Computed values

crystal & system & functional & separation between the arsenic atom and each of its 2 nearest silicon atoms [Å] & radial force constant kr between As and each of its 2 nearest Si neighbours [eV/Å²] & As–Si distance (3rd nearest Si atom) [Å] & k_stretch(As–Si) for the 3rd nearest Si [eV/Å²] & As–Si distance (4th nearest Si atom) [Å] & bond-stretching force constant k between As and its 4th closest Si atom [eV/Å²] \\
\hline
4H-SiC & As at an interstitial site (As_i), 4H polytype, neutral, 1 unpaired electron(s) & r2SCAN & 2.19 & 15.2 & 2.20 & 14.2 & 2.22 & 13.8 \\